First-principles data

Pd(BF₄)F in P4/n, evaluated at temperature T = 300 K
functional: r²SCAN
lattice thermal conductivity within one 100 nm grain (a): 2.3 W/(m K)
lattice thermal conductivity within one 100 nm grain (b): 2.3 W/(m K)
lattice thermal conductivity within one 100 nm grain (c): 3.7 W/(m K)

NaZr₂(AsO₄)₃ in R3̄c, evaluated at temperature T = 300 K
functional: r²SCAN
lattice thermal conductivity within one 100 nm grain (c): 1.4 W/(m K)

KYBeF₆ in P2₁/m, evaluated at temperature T = 300 K
functional: r²SCAN
lattice thermal conductivity within one 100 nm grain (b): 1.7 W/(m K)
lattice thermal conductivity within one 100 nm grain (c): 1.1 W/(m K)

Ag₂MnTeO₆ in R3, evaluated at temperature T = 600 K
functional: r²SCAN+U
lattice thermal conductivity within one 100 nm grain (a): 1.5 W/(m K)
lattice thermal conductivity within one 100 nm grain (b): 1.5 W/(m K)
lattice thermal conductivity within one 100 nm grain (c): 0.61 W/(m K)

CsCdP₃O₉ in Pnma, evaluated at temperature T = 300 K
functional: r²SCAN
lattice thermal conductivity within one 100 nm grain (b): 0.91 W/(m K)
lattice thermal conductivity within one 100 nm grain (c): 0.87 W/(m K)

Ba3P4O13 in P-1, at 300 K
functional: r²SCAN
lattice thermal conductivity within one 100 nm grain (a): 0.69 W/(m K)
lattice thermal conductivity within one 100 nm grain (c): 0.77 W/(m K)

BaGaSnH in P3m1, evaluated at temperature T = 600 K
functional: r²SCAN
lattice thermal conductivity within one 100 nm grain (a): 2.9 W/(m K)
lattice thermal conductivity within one 100 nm grain (b): 2.9 W/(m K)
lattice thermal conductivity within one 100 nm grain (c): 1.8 W/(m K)

TeS in P1, evaluated at temperature T = 300 K
functional: r²SCAN+rVV10
lattice thermal conductivity within one 100 nm grain (a): 1.1 W/(m K)
lattice thermal conductivity within one 100 nm grain (b): 0.87 W/(m K)
lattice thermal conductivity within one 100 nm grain (c): 1.6 W/(m K)

CaZr4(PO4)6 in R-3, at 300 K
functional: r²SCAN
lattice thermal conductivity within one 100 nm grain (c): 1.1 W/(m K)

Cu2(OH)3Cl in P21/m, at 300 K
functional: r²SCAN+rVV10
lattice thermal conductivity within one 100 nm grain (a): 1.4 W/(m K)
lattice thermal conductivity within one 100 nm grain (b): 6.5 W/(m K)
lattice thermal conductivity within one 100 nm grain (c): 3.3 W/(m K)

NaLa₂(CO₃)₃F in P6̄m2, evaluated at temperature T = 300 K
functional: r²SCAN
lattice thermal conductivity within one 100 nm grain (c): 2.5 W/(m K)

AgRu(SO₄)₂ in C2/m, evaluated at temperature T = 300 K
functional: r²SCAN
lattice thermal conductivity within one 100 nm grain (a): 1.5 W/(m K)
lattice thermal conductivity within one 100 nm grain (b): 2.7 W/(m K)
lattice thermal conductivity within one 100 nm grain (c): 0.70 W/(m K)